Simulation summary

## Ru (0001), bare, reaction Si(OH)(OtBu)3 → C12H27O4Si* + H* (by O-H scission; Si(OH)(OtBu)3 = tris(tert-butoxy)(hydroxy)silane) at a full inhibitor layer of aniline (bound by aniline → C6H6N* + ½ H2; 1.9 per nm²), less one molecule per cell,, 1.57 nm² supercell
optB88-vdW//r2SCAN+rVV10 results
remark: not checked against measurements; other bonds change too
ΔE, separated reactants → adsorbed products: -2.11 eV

## Cu (111), bare, reaction Ir(MeCp)(chd) → Ir(MeCp)* + chd* (Ir(MeCp)(chd) = (1,3-cyclohexadiene)(methylcyclopentadienyl)iridium), 0.88 nm² supercell
optB88-vdW//r2SCAN+rVV10 results
remark: not checked against measurements
ΔE, separated reactants → adsorbed products: -1.04 eV

## amorphous HfO2 with 6.7 OH per nm², reaction O-H* + ZrCp(NMe2)3 → O-Zr(C5H5)(NMe2)2* + HNMe2 (ZrCp(NMe2)3 = (cyclopentadienyl)tris(dimethylamido)zirconium) at a full inhibitor layer of aniline (bound by aniline + OH* → C6H6N* + H2O; 4.2 per nm²), 1.19 nm² cell
HSE06-D3(BJ)//r2SCAN+rVV10 results
remark: not checked against measurements; a surface atom is drawn up, over an unknown barrier; one patch of a glass that a learned potential made
ΔE, separated reactants → adsorbed products: 1.26 eV
ΔE_rxn (separated reactants → separated products): 0.83 eV

## Si(100)-(2×1), with one H on each dimer atom, carrying the product of Si-H* + Ru(cymene)(chd) → Si-Ru(cymene)(chd·H)*, reaction Ru(cymene)(chd·H)* + H2 → RuH(cymene)* + chd·H2, 1.18 nm² supercell
r2SCAN+rVV10 results
remark: not checked against measurements; the precursor's own reaction is doubtful
ΔE_rxn (separated reactants → separated products): -0.51 eV

## model ruthenium native oxide, disordered RuO2 on Ru(0001), OH density 3.8 per nm², reaction C3H9Si* + H2O → C3H10OSi + H* at a full inhibitor layer of (dimethylamino)trimethylsilane (bound by SiMe3(NMe2) + H* → SiC3H9* + C2H7N; 2.5 per nm²), 1.57 nm² supercell
optB88-vdW//r2SCAN+rVV10 results
remark: r2SCAN+rVV10 missed its lab check on layers' densities and losses; its electronic state is in doubt; one patch of a glass that a learned potential made
ΔE, separated reactants → adsorbed products: -0.13 eV
ΔE_rxn (separated reactants → separated products): 0.78 eV
product desorption energy: 0.92 eV

## bare TiN(100), reaction Si2Cl6 → Si(SiCl3)Cl2* + Cl* at a full inhibitor layer of aniline (bound by aniline → C6H6N* + ½ H2; 4.5 per nm²), less one molecule per cell,, 1.78 nm² cell
r2SCAN+rVV10 results
remark: not checked against measurements
ΔE, separated reactants → adsorbed products: -1.38 eV

## bare Ir(111), reaction Ru(tmm)(CO)3 → C7H5O3Ru* + H* (by C-H scission; Ru(tmm)(CO)3 = tricarbonyl(trimethylenemethane)ruthenium) at a full inhibitor layer of (dimethylamino)trimethylsilane (bound by SiMe3(NMe2) → SiC5H14N* + ½ H2; 1.9 per nm²), 1.59 nm² cell
rev-vdW-DF2//r2SCAN+rVV10 results
remark: not checked against measurements; the inhibitors move aside, over an unknown barrier
ΔE, separated reactants → adsorbed products: -0.54 eV

## β-Si3N4(0001) functionalized with Si-H (6.0 nm⁻²) and NH (6.0 nm⁻²), reaction Si-H* + Ru(dmbd)(CO)3 → Si-Ru(CO)3(dmbd·H)* (Ru(dmbd)(CO)3 = tricarbonyl(2,3-dimethylbutadiene)ruthenium), 1.50 nm² supercell
ωB97M-V//r2SCAN+rVV10 results
remark: not checked against measurements
ΔE, separated reactants → adsorbed products: 0.49 eV

## amorphous MoO3 with 4.1 × 10¹⁴ OH/cm² (model of Mo native oxide), reaction Ru(EtCp)2 → C14H17Ru* + H* (by C-H scission; Ru(EtCp)2 = bis(ethylcyclopentadienyl)ruthenium) at a full inhibitor layer of acetic acid (bound by AcOH + OH* → C2H3O2* + H2O; 4.1 per nm²), less one molecule per cell,, 1.46 nm² supercell
rev-vdW-DF2//r2SCAN+rVV10 results
remark: not checked against measurements; a structure isn't fully relaxed; one patch of a glass that a learned potential made; the reference layer relaxed to a lower form
ΔE, separated reactants → adsorbed products: -0.10 eV

## methylated amorphous SiO2 (a model of SiOCH), with 2.8 Si-CH3 and 1.4 OH per nm², reaction O-[C3H9Si]* + Cu(hfac)2 → O-Cu(hfac)* + [C3H9Si]hfac (Cu(hfac)2 = bis(hexafluoroacetylacetonato)copper) at a full inhibitor layer of (dimethylamino)trimethylsilane (bound by SiMe3(NMe2) + H* → SiC3H9* + C2H7N; 0.7 per nm²), 1.45 nm² cell
r2SCAN+rVV10 results
remark: not checked against measurements; one patch of a glass that a learned potential made; the slab may have a lower form
ΔE, separated reactants → adsorbed products: 0.19 eV
ΔE_rxn (separated reactants → separated products): 1.31 eV

## W(110)-(2×1)-O (0.5 ML, threefold hollow sites), reaction MoO2Cl2 → MoO2Cl* + Cl* at a full inhibitor layer of aniline (bound by aniline → C6H6N* + ½ H2; 3.5 per nm²), 1.70 nm² supercell
r2SCAN+rVV10 results
remark: not checked against measurements
ΔE, separated reactants → adsorbed products: 0.06 eV

## bare Co(0001), reaction CoCp(CO)2 → Co(C5H5)(CO)* + CO* (CoCp(CO)2 = dicarbonyl(cyclopentadienyl)cobalt) at a full inhibitor layer of acetylacetone (enol) (bound by Hacac → C5H7O2* + ½ H2; 2.7 per nm²), less one molecule per cell,, 1.47 nm² cell
r2SCAN+rVV10 results
remark: not checked against measurements; a structure isn't fully relaxed
ΔE, separated reactants → adsorbed products: -2.15 eV

## hydroxylated h-La2O3(0001) with 10.0 OH nm⁻², reaction Ru(dmbd)(CO)3 → RuC9H10O3* (in which the surface's O-H bond parts; Ru(dmbd)(CO)3 = tricarbonyl(2,3-dimethylbutadiene)ruthenium), 1.20 nm² supercell
HSE06-D3(BJ)//r2SCAN+rVV10 results
remark: not checked against measurements; the slab has a lower form; the surface has many forms, and lower ones may exist
ΔE, separated reactants → adsorbed products: -1.44 eV

## θ-TaN(0001) with 1 ML NH on the next-layer N sites, reaction N-H* + Hf(NMe2)4 → N-Hf(NMe2)3* + HNMe2 (Hf(NMe2)4 = tetrakis(dimethylamido)hafnium), 0.89 nm² supercell
r2SCAN+rVV10 results
remark: not checked against measurements
E(separated products) − E(separated reactants), with the surface annealed: -1.38 eV

## Mo (110), bare, reaction MoCl5 → MoCl4* + Cl* at a full inhibitor layer of FC6H4NH2 (bound by FC6H4NH2 → C6H5NF* + ½ H2; 2.6 per nm²), 1.54 nm² supercell
optB88-vdW//r2SCAN+rVV10 results
remark: not checked against measurements; other bonds change too; the inhibitors move aside, over an unknown barrier
ΔE, separated reactants → adsorbed products: -2.62 eV

## Si0.5Ge0.5(100)-(2×1), with one H on each dimer atom, reaction Ge-H* + RuO4 → Ge-(RuO4·H)*, 1.22 nm² cell
rev-vdW-DF2//r2SCAN+rVV10 results
remark: not checked against measurements; one random arrangement of the alloy
ΔE_rxn (separated reactants → adsorbed products, surface annealed): -2.14 eV